Computed values

| Compound | Case | Method | Remark | Result |
|---|---|---|---|---|
| a-InGaO (In:Ga = 1:5) | 108 O atoms, quenched sample no. 1, free of defects | r2SCAN with semicore states | such values missed their lab check; a learned potential made the glass | mean size of the quadrupole coupling C_Q of ¹⁷O (over all) 4.80 MHz; mean size of the quadrupole coupling C_Q of ¹⁷O (over the 91 bonded to 3 metals) 5.20 MHz; mean size of the quadrupole coupling C_Q of ¹⁷O (over the 16 bonded to 4 metals) 2.50 MHz |
| amorphous InGaZnO_x (In/Ga/Zn molar ratio 4/2/3) | 96 O atoms, quenched sample no. 3, free of defects | HSE06 on r2SCAN geometries | such values missed their lab check; a learned potential made the glass | mean size of the quadrupole coupling C_Q of ¹⁷O (over all) 3.66 MHz; mean size of the quadrupole coupling C_Q of ¹⁷O (over the 46 bonded to 3 metals) 4.94 MHz; mean size of the quadrupole coupling C_Q of ¹⁷O (over the 50 bonded to 4 metals) 2.48 MHz |
| amorphous InGaZnO_x (In/Ga/Zn molar ratio 3/1/1) | 98 O atoms, quenched sample no. 3, free of defects | HSE06 on r2SCAN geometries | such values missed their lab check; a learned potential made the glass | mean size of the quadrupole coupling C_Q of ¹⁷O (over all) 3.65 MHz; mean size of the quadrupole coupling C_Q of ¹⁷O (over the 43 bonded to 3 metals) 4.76 MHz; mean size of the quadrupole coupling C_Q of ¹⁷O (over the 53 bonded to 4 metals) 2.73 MHz |
| InGaZnO4 (amorphous, quench rate = 270 K/ps) | 96 O atoms, quenched sample no. 3, free of defects | r²SCAN | such values missed their lab check; a learned potential made the glass | mean size of the quadrupole coupling C_Q of ¹⁷O (over all) 3.82 MHz; mean size of the quadrupole coupling C_Q of ¹⁷O (over the 48 bonded to 3 metals) 4.96 MHz; mean size of the quadrupole coupling C_Q of ¹⁷O (over the 47 bonded to 4 metals) 2.58 MHz |
| a-InGaO (In:Ga = 3:1) | 108 O atoms, quenched sample no. 1, free of defects | LAK on r2SCAN geometries | such values missed their lab check; a learned potential made the glass | mean size of the quadrupole coupling C_Q of ¹⁷O (over all) 3.18 MHz; mean size of the quadrupole coupling C_Q of ¹⁷O (over the 49 bonded to 3 metals) 4.35 MHz; mean size of the quadrupole coupling C_Q of ¹⁷O (over the 59 bonded to 4 metals) 2.21 MHz |
| amorphous InGaZnO_x (In/Ga/Zn molar ratio 3/1/2) | defect-free | r2SCAN with semicore states | such values missed their lab check; a learned potential made the glass | mean size of the quadrupole coupling C_Q of ¹⁷O (mean over 7 quenched samples) 3.23 MHz; mean size of the quadrupole coupling C_Q of ¹⁷O (lowest of 7 quenched samples) 2.95 MHz; mean size of the quadrupole coupling C_Q of ¹⁷O (highest of 7 quenched samples) 3.48 MHz; scatter (1σ) of the mean size of the quadrupole coupling C_Q of ¹⁷O (over 7 quenched samples) 0.18 MHz; mean size of the quadrupole coupling C_Q of ⁶⁷Zn (mean over 7 quenched samples) 20.9 MHz; mean size of the quadrupole coupling C_Q of ⁶⁷Zn (lowest of 7 quenched samples) 18.7 MHz |
| amorphous InGaZnO_x (In/Ga/Zn molar ratio 2/2/1) | defect-free | HSE06 on r2SCAN geometries | such values missed their lab check; a learned potential made the glass | mean size of the quadrupole coupling C_Q of ¹⁷O (mean over 8 quenched samples) 4.13 MHz; mean size of the quadrupole coupling C_Q of ¹⁷O (lowest of 8 quenched samples) 3.85 MHz; mean size of the quadrupole coupling C_Q of ¹⁷O (highest of 8 quenched samples) 4.30 MHz; scatter (1σ) of the mean size of the quadrupole coupling C_Q of ¹⁷O (over 8 quenched samples) 0.16 MHz; mean size of the quadrupole coupling C_Q of ⁶⁷Zn (mean over 8 quenched samples) 20.9 MHz; mean size of the quadrupole coupling C_Q of ⁶⁷Zn (lowest of 8 quenched samples) 17.6 MHz |
| amorphous InGaZnO_x (In/Ga/Zn molar ratio 1/3/6) | 84 O atoms, quenched sample no. 2, free of defects | r²SCAN | such values missed their lab check; a learned potential made the glass | mean size of the quadrupole coupling C_Q of ¹⁷O (over all) 3.25 MHz; mean size of the quadrupole coupling C_Q of ¹⁷O (over the 31 bonded to 3 metals) 4.53 MHz; mean size of the quadrupole coupling C_Q of ¹⁷O (over the 52 bonded to 4 metals) 2.49 MHz |